r2SCAN gives KNaZr2O6 (Cm) an average distance d_avg from K to the 7 nearest atoms of 2.788 Å and an average distance d_avg from Na to the 7 nearest atoms of 2.590 Å.